First-principles data

Compound	Space group	System	Theory	Remark	Result
Zn4P6N12S	I-43m, No. 217	N vacancy	HSE06	further charges may be stable	(2-/3-) level relative to the valence band maximum 5.80 eV; (2-/3-) level's depth below the conduction band minimum 0.02 eV
(001)-oriented Au4La2GeSi3 surface	P-4m2, No. 115	terminated by half a layer of Au over La	r2SCAN	-	electron work function 3.6 eV
ordered GeTe0.5Se0.5	Pm, No. 6	Ga on the Ge site, Wyckoff position 1a at (0, 0, 0), chemical potentials most favourable to the defect	r2SCAN+rVV10 with HSE06 band edges	-	energy of formation for net charge +1 with the electron chemical potential at the VBM 0.95 eV; energy of formation for net charge 0 with the electron chemical potential at the VBM 0.53 eV; energy of formation for net charge -1 with the electron chemical potential at the VBM 0.53 eV
CoBiSe	P2_13, No. 198	Co vacancy	r2SCAN with HSE06 band edges	further charges may be stable	no. of unpaired e⁻ (charge -1) 2
Ca2MgNi2	Immm	(011) surface, ending in half a plane of Mg over CaNi	r2SCAN	-	tensile surface stress τ averaged over in-plane directions 0.7 N/m
ScBiS3	P2_1/m, No. 11	Bi antisite on the S site, Wyckoff position 2e (0.73, 0.25, 0.97), at the chemical potential limit most favorable to the defect	r2SCAN+rVV10 with HSE06 band edges	further charges may be stable	energy of formation for net charge +3 with the electron chemical potential at the VBM -1.39 eV; energy of formation for net charge +2 with the electron chemical potential at the VBM -0.48 eV; energy of formation for net charge +1 with the electron chemical potential at the VBM 0.26 eV; energy of formation for net charge 0 with the electron chemical potential at the VBM 0.99 eV; energy of formation for net charge -1 with the electron chemical potential at the VBM 1.83 eV
Zn2HgSe3	Cc, No. 9	Se antisite on the Hg site	r2SCAN+rVV10 with HSE06 band edges	further charges may be stable	no. of unpaired e⁻ (charge +2) 0.00; no. of unpaired e⁻ (charge +1) 1; no. of unpaired e⁻ (charge 0) 0.00; no. of unpaired e⁻ (charge -2) 0.00
TiTlLi3S4	P-43m, No. 215	Ti antisite on the Li site	r2SCAN+rVV10 with HSE06 band edges	-	zero-phonon line (ZPL) for hole capture at q = 0 2.61 eV; reorganisation energy λ for hole capture by a centre of charge 0 0.27 eV; average phonon energy ⟨ħω⟩ for hole trapping at a defect of charge 0 49 meV; lower bound on the electron–phonon coupling strength (Huang–Rhys S) for hole capture at defect charge 0 5.6; classical hole capture barrier (q = 0) 5.00 eV; emission peak energy for radiative hole capture in charge state 0 2.33 eV
InSiSe3	P-31m, No. 162	As on the Se site, defect formation energy minimized over growth conditions	r2SCAN+rVV10 with HSE06 band edges	-	defect formation enthalpy with the Fermi energy at midgap 1.12 eV
(101)-oriented TaBa2O4 surface	I4/mmm, No. 139	terminated by half a layer of O over Ba	r2SCAN	-	outward relaxation of surface O atoms relative to the slab center -0.15 angstrom
Cu2BiLaO2S2	P4mm, No. 99	Cu vacancy, defect formation energy minimized over growth conditions	r2SCAN with HSE06 band edges	-	energy of formation for net charge 0 with the electron chemical potential at the VBM 0.99 eV; energy of formation for net charge -1 with the electron chemical potential at the VBM 1.01 eV
(001)-oriented LiSi2B surface	P4_2/nmc, No. 137	terminated by Li over Si, from the bulk band edges	HSE06	-	valence band maximum below the vacuum level 4.4 eV
Y3ScO6	R-3	Y on Sc's site, site 3b at 0 0 0.5, in the growth that favours it most	r2SCAN with HSE06 band edges	-	defect formation enthalpy with the Fermi energy at midgap 0.05 eV
(0001)-oriented Rb3ErP2O8 surface	P-3m1, No. 164	terminated by half a layer of Rb over O	r2SCAN	-	γ_surf 0.3 J/m^2
(01-1)-oriented SrCaNiP2O8 surface	P-1, No. 2	terminated by 2 O over O	r2SCAN+U	-	unoccupied surface-state position below the conduction band edge 0.10 eV; tensile surface stress τ averaged over in-plane directions 1.2 N/m
AgPd5P	P4/mmm, No. 123	neutral Pd vacancy, lattice site 1a (0 0 0), μ_Pd at the Pd-rich limit	r2SCAN	-	defect formation energy 1.1 eV